Simulation summary

## orthorhombic HZO (HfZrO$_4$) (Pmmn), (100) surface, 3.6 Å film
HSE06@PBE results
calculated min. direct gap: 5.567 eV

## trigonal NiAuSn$_2$ (P-3m1), (10-10) surface, 10.9 Å film
PBE results
surface energy σ: 0.8 J/m2